crystal & space group & functional & result \\
\hline
In4 Ti2 Zr1 & I4/mmm & r2SCAN + SOC & orbital moment of Ti for c-axis magnetisation -0.030 μB; orbital moment of Ti for a-axis magnetisation -0.027 μB \\
LaV4Fe8 & I4/mmm & r2SCAN + SOC & orbital moment of La for c-axis magnetisation -0.014 μB; orbital moment of La for a-axis magnetisation -0.006 μB \\